Within HSEsol, Ga$_5$P$_4$Sb (Cm, #8) (remark: doubtful) is found to have a hole mass (harmonic mean over directions) of 0.222 m_e.
GaAlO$_3$ (Pmn2$_1$, #31) was studied in r²SCAN, where its volume equals 14.0 Å³/atom.
In the lab, MgSiO3 (enstatite, Pbca) shows a band gap of 8.8 eV (300 K, normal-incidence specular reflectance). CaIrO3-type MgSiO$_3$ was studied in HISS, where its calculated band gap equals 8.64 eV.
HfPS (P4/nmm) was studied in GGA-PBEsol, where its bulk modulus equals 135 GPa.
Within LDA, NbMoNiAl (F-43m) is found to have a volume of 14.2 Å³/atom.
SnSi$_4$Ge$_2$C (Pm, #6) (+2% biaxial strain in the (001) plane) was studied in PET-OMAD-S (machine-learned potential), where its energy relative to the unstrained cell equals 7.342 meV/atom and its mean in-plane stress, positive in tension equals 3.030 GPa.
Within r²SCAN, VNb (Imma, #74) is found to have a density of states within about 0.4 eV of the Fermi level of 1.518 states/eV per atom.
Ta6MoW3 (Amm2) was studied in GGA-PBEsol, where its lowest optical phonon at the zone centre (negative if imaginary) equals 79.01 cm⁻¹.